Simulation summary

Compound	Symmetry	Case	Theory	Remark	Result
rhombohedral AsC3Ti4	R-3m	-	RPA@r2SCAN	-	formation enthalpy -0.89 eV per atom
trigonal BeMg7S6Se2	P3m1	-	HSE	-	cell volume per atom 22.4 A^3/atom
tetragonal AuCo2Sn	P4/mmm	-1% biaxial strain in the (100) plane	PBEsol+SOC	-	electronic density of states near the Fermi level (within about 0.2 eV) 0.817 states/eV per atom; highest spin moment of any atom 0.645 μ_B; largest single-atom μ_orb (magnitude) 0.026 μ_B
monoclinic AgCuZn4	C2/m	-1.5% biaxial strain in the (100) plane	HSE	doubtful: it relaxed to a cell whose proportions differ from the given one's by over 8%	electronic density of states near the Fermi level (within about 0.2 eV) 0.185 states/eV per atom; strain energy per atom 2.098 meV/atom; ⟨σ_∥⟩ (tension positive) -1.387 GPa